## zinc-blende GaAs (F-43m), As on Ga's site next to Sn on Ga's site, charge 0, spin 1/2, about Cs symmetry, nucleus: As with 4 Ga at 2.44 to 2.45 Å, 5.57 Å from the atom with the most spin, mean of 2 alike
DD-PBE0 on HSE06 geometries results
remark: the isotropic part lacks core polarization
isotropic ⁷⁵As hyperfine coupling a: 51.2 MHz
axial ⁷⁵As hyperfine coupling b (A∥ = a + 2b): 4.14 MHz